Computed values

Ge7Si (P3m1), -0.75% uniaxial strain along [11-20]; PBEsol; volume: 22.4 Å^3/atom
Ga4Al2As5Sb (Pm); HSE06; calculated Eg: 1.08 eV